Simulation summary

DFT (r2SCAN) run on an O vacancy with added N near the interface of amorphous Al2O3 on bixbyite In2O3(001), 0.0 Å into the bixbyite In2O3 from interface 1 (remark: one site in one model; a metastable level in HSE06; includes a wider rearrangement of the stack; the same calculation in HSE06 missed its lab check) finished: +2/+1 ionization level above the VBM of bixbyite In2O3 = 1.05 eV, +1/0 ionization level above the VBM of bixbyite In2O3 = 0.31 eV